{"formula": "Bi₃SbTe₆", "case": "2D form", "xc": "HSE06@PBE", "IP [eV]": 5.5}
{"formula": "ordered WSe₁.₇₅Te₀.₂₅", "sg": "P3m1, #156", "case": "(0001) biaxial strain, ε∥ = +3%, ε⊥ = 0", "xc": "PBE+D3(BJ)", "average distance from each atom to its closest neighbor [Å]": 2.574, "smallest first-neighbour distance of tellurium [Å]": 2.720, "maximum first-shell Te–neighbour separation r_max [Å]": 2.720}